Na3CrSiO7C (P21/m); r2SCAN+U; mean Bader basin volume (Na): 8.4 Å³; mean Bader basin volume (Cr): 8.1 Å³; mean Bader basin volume (Si): 2.8 Å³; mean Bader basin volume (C): 3.5 Å³; mean Bader basin volume (O): 15.6 Å³
ErHP4O12 (P21/c); DFT (r2SCAN); mean Bader basin volume (Er): 12.7 Å³; mean Bader basin volume (H): 1.4 Å³; mean Bader basin volume (P): 2.9 Å³; mean Bader basin volume (O): 16.7 Å³